DFT results

| compound | symmetry | case | functional | result |
|---|---|---|---|---|
| V₂AlO₄ | Pmma | - | r2SCAN | density 4.49 g/cm³; energy above competing phases 33 meV/atom; cohesive energy 6.27 eV/atom; states at Fermi level 0.16 per eV per atom |
| Ta₂HfThN₆ | Pmc2₁ | - | r2SCAN | bulk modulus 230 GPa |
| Ba3AlBi3 | Cmce | - | r²SCAN+rVV10 | net moment 0.00 μB per atom |
| Al₃Cu₂Ni | P3̄m1 | temperature: 1000 | PET-MAD, by classical dynamics at 300 K | linear thermal expansion at 300 K in dynamics under a universal potential 18.5 10⁻⁶/K |
| W₂HoTlO₈ | C2/c | (1 1 0)-oriented surface | r2SCAN | surface energy 0.70 J/m² |
| Fe₁₆Rb₄GeTe₁₉ | C2 | (0 1 0)-oriented surface | r2SCAN | surface energy 0.05 J/m² |
| BiGaSe3 | Ama2 | - | DD-r²SCANH with spin-orbit coupling | excess of the least direct gap over the band gap by DD-r2SCANH 0.09 eV |
| NiPt2Zn | P4/mmm | (111) surface | r2SCAN | adsorption energy of H by r2SCAN -0.58 eV; adsorption energy of S by r2SCAN -1.69 eV; adsorption energy of H less that of S by r2SCAN 1.10 eV |
| AlAgLi₄As₂Se | Cccm | - | HSE06 | net moment 0.00 μB per atom |
| Ga₁₃Co₃Rb₂ | Amm2 | - | r²SCAN+rVV10 | bulk modulus 59 GPa |
| NiSnF4 | P-1 | - | r²SCAN+U | shear modulus 32 GPa; Young's modulus 74 GPa |
| VMg₃Cu₈GdSi₃Te₄Se₁₂ | Pm | - | r2SCAN | density 5.17 g/cm³; energy above competing phases 106 meV/atom; cohesive energy 3.69 eV/atom |
| RuSr₄O₆ | R3̄c | - | r2SCAN | net moment 0.00 μB per atom |
| ScTiN2 | P63/mmc | - | r2SCAN | energy of formation -1.97 eV per atom |
| TiScY₂Ge₂ | Pccm | - | r2SCAN | bulk modulus 83 GPa |
| LiVF6 | R3 | - | r²SCAN+U+rVV10 | energy of formation -2.88 eV per atom |